| Crystal | Space group | Method | Result | experiment |
|---|---|---|---|---|
| GdHBr | R3m | r²SCAN+rVV10 | magnetic moment 0.00 Bohr magnetons per atom | - |
| PdIn2SiSe6 | P31 | DFT (r2SCAN) | heat of formation -0.54 eV atom⁻¹ | - |
| TcMn2B | I-4 | DFT (r2SCAN) | magnetic moment 0.01 Bohr magnetons per atom | - |
| KNiAl2(PO4)3·2H2O | C2/c | r²SCAN+U | crystallographic density D_x 2.88 g/cc; decomposition energy (negative if stable) -4 meV/atom | KNi(H2O)2Al2(PO4)3 (monoclinic): density 2.865 g/cm³ (single crystal, calculated from X-ray cell) |